compound & system & functional & remark & F 1s binding energy shift relative to F bonded to H in gas-phase HF (work function of the adsorbate-free surface added) [eV] \\
\hline
bare Mo(110) surface & F atom (bonded to H, and to Mo of the surface) of intact adsorbed HF, adsorbate coverage of 0.89 per nm² & PBEsol ΔSCF on r2SCAN+rVV10 geometries & not checked against measurements; at best metastable, as a reacted form is lower & -3.53 \\